{"formula": "4H-silicon carbide", "sg": "No. 186", "case": "H–O complex (Hᵢ–O_{C}), on the quasi-cubic site of C, net spin 1 μB at charge 0 and 0 μB at charge -1, in a metastable form at charge 0", "xc": "DD-r2SCAN", "remark": "such values missed their lab check", "vertical absorption energy for exciting an electron from the defect at charge -1 to the conduction band [eV]": 1.91, "vertical emission energy for radiative capture of a hole by the defect in charge state -1 [eV]": 1.59}
{"formula": "α-quartz silica", "case": "P–B complex (P_{Si}–B_{Si}), net spin 1 μB at charge -1 and 0 μB at charge -2, in a metastable form at charge -1", "xc": "DFT (r2SCAN)", "remark": "one charge is never the lowest (negative U); the pair isn't bound at some charges; such energies were too low in their lab check", "vertical absorption energy for exciting an electron from the defect at charge -2 to the conduction band [eV]": 4.33, "vertical emission energy for radiative capture of a hole by the defect in charge state -2 [eV]": 2.28}
{"formula": "α-Al2O3", "sg": "R-3c", "case": "interstitial Ta, net spin 1 μB at charge 0 and 2 μB at charge -1, in a metastable form at charge 0", "xc": "DFT (r2SCAN)", "remark": "one charge is never the lowest (negative U); the spin is unsure; such energies were too low in their lab check", "vertical absorption energy for exciting an electron from the defect at charge -1 to the conduction band [eV]": 2.81, "vertical emission energy for radiative capture of a hole by the defect in charge state -1 [eV]": 4.34}
{"formula": "wurtzite gallium nitride", "sg": "No. 186", "case": "Mg–Li complex (Mg_{Ga}–Li_{Ga}), net spin 1 μB at charge 0 and 2 μB at charge -1, in a metastable form at charge -1", "xc": "HISS", "remark": "a lower electronic state was found; such values missed their lab check", "vertical absorption energy for exciting an electron from the defect at charge -1 to the conduction band [eV]": 1.96, "vertical emission energy for radiative capture of a hole by the defect in charge state -1 [eV]": 2.10}